The band of the antisymmetric deformation of CH3 bonded to O (6 modes per cell) at the reacting site before the step O-Hf(OMe)3* + H2O → O-Hf(OH)(OMe)2* + MeOH (earlier: Hf(OMe)4 monomer binds at O-H and loses OMe as MeOH) on OH-terminated α-cristobalite SiO₂(101) with 4.9 single Si-OH groups per nm² (1.6 nm² cell) was studied in PBEsol (remark: not checked against measurements), where its IIR per cell (E ⊥ surface) equals 6.3 km/mol.